compound & case & theory & remark & ΔE_ads, reactive, from the gas phase (exothermic < 0) [eV] \\
\hline
CO2 adsorbed on Si(100)-(2×1), with one OH and one H on each dimer, and every OH on the same side of the row & coverage 0.85 per nm², reacted: 1 of its O on 1 Si, its C on 1 Si, inserted into a surface bond, and in the surface 1 Si-Si bond opened & r2SCAN+rVV10 & not checked against measurements; other products may be lower & -0.69 \\